Task: estimate the r2SCAN+rVV10 result for Ga<sub>2</sub>PtNi<sub>2</sub>La<sub>5</sub>Si<sub>3</sub>BrF (space group P3m1).
Answer: flatness of the Wulff construction 3.75, proportion of the equilibrium particle surface occupied by the dominant facet type 62 %, weighted surface energy γ̄ (Wulff shape) 0.68 J/m², formation energy E<sub>f</sub> of 5 nm NPs -1.141 eV atom⁻¹ and particle sphericity from the Wulff construction 0.70

Q: What does DFT-r2SCAN give for Nb<sub>12</sub>Ta<sub>6</sub>LiC<sub>15</sub>S<sub>6</sub> (space group P31m)?
A: The flatness of the Wulff construction is 6.96, the proportion of the equilibrium particle surface occupied by the dominant facet type is 79 % and the formation energy E<sub>f</sub> of 5 nm NPs is -0.728 eV atom⁻¹.

Q: What does DFT-r2SCAN give for Sn<sub>3</sub>CuNi<sub>16</sub>GePTeSe (space group I4mm)?
A: The flatness of the Wulff construction is 3.95, the proportion of the equilibrium particle surface occupied by the dominant facet type is 64 %, the weighted surface energy γ̄ (Wulff shape) is 0.79 J/m², the formation energy E<sub>f</sub> of 5 nm NPs is -0.111 eV atom⁻¹ and the particle sphericity from the Wulff construction is 0.69.